According to r²SCAN, interstitial O near the interface of SiO₂ on the polar faces of GaN (5.1 Å into the GaN from interface 2, the N face, (000-1), of GaN against SiO2, bonded to 4 Ga at charge +2, bonded to 3 Ga at charge -2) (remark: one site in one model; the same calculation in HSE06 missed its lab check) has an effective U for charge state -1 of -1.04 eV. At the r²SCAN level, the C vacancy (V_C) near the SiO₂/4H-SiC(112̄0) interface (site coordinated to 4 Si in the 4H-SiC layer, at a distance of 6.9 Å from interface 1) (remark: one site in one model; the same calculation in HSE06 missed its lab check) shows an effective U for charge state +1 of 0.20 eV, an effective U for charge state 0 of 1.00 eV and an effective U for charge state -1 of -0.03 eV. At the HSE06 level, interstitial H near the orthorhombic Hf₀.₅Zr₀.₅O₂(100)/amorphous Al₂O₃ interface (5.4 Å inside a-Al₂O₃ from interface 2, coordinated by 1 O (q = +1) or 2 Al (q = -1)) (remark: one site in one model; its depth differs with its charge; this method missed its lab check) shows an effective U for charge state 0 of -3.34 eV. At the HISS level, N_Si in the vicinity of the SiO₂/Si(001) interface (8.9 Å deep on the Si side of interface 1, 4 Si bonds at the site) (remark: one site in one model; the same calculation in HSE06 missed its lab check) shows an effective U for charge state 0 of 0.72 eV. At the HISS level, a Ga vacancy near the interface of SiO2 on the polar faces of Al0.25Ga0.75N (0.8 Å into the Al0.25Ga0.75N from interface 1, the metal face, (0001), of Al0.25Ga0.75N against SiO2, at a site bonded to 3 N + 1 O) (remark: one site in one model; includes a wider rearrangement of the stack; not converged with the cell's size; the same calculation in HSE06 missed its lab check) shows an effective U for charge state 0 of -0.18 eV, an effective U for charge state -1 of -0.22 eV and an effective U for charge state -2 of 0.86 eV.